First-principles data

r2SCAN predicts that MgB₂C₂ (Pnnm, No. 58) has a V/N of 9 Å³/atom.
LDA gives CdAlSbSe (R3m) (-1.2% biaxial strain in the (0001) plane) a V/N of 27 Å³/atom.